First-principles data

crystal & case & theory & remark & average formation energy per adsorbate with respect to CH$_4$ and H$_2$ gases, 0.6 adsorbates/nm² [eV] & average formation energy per adsorbate with respect to CH$_4$ and H$_2$ gases, 1.2 adsorbates/nm² [eV] & average formation energy per adsorbate with respect to CH$_4$ and H$_2$ gases, 1.8 adsorbates/nm² [eV] & average formation energy per adsorbate with respect to CH$_4$ and H$_2$ gases, 2.4 adsorbates/nm² [eV] \\
\hline
an adlayer of dmpd on Ru(10-15) & 1.69 nm² cell, dmpd: 2,4-dimethylpentadienyl & rev-vdW-DF2 & not checked against measurements & 3.18 & 3.35 & 3.76 & 4.23 \\